Calculated properties

OSiO* on Si-terminated PtSi(011) (setting with b < a < c)
functional: RPBE//rev-vdW-DF2
remark: the same calculation in rev-vdW-DF2 missed its lab check
formation energy (against H2O(g), SiH4(g) and H2(g)): -2.27 eV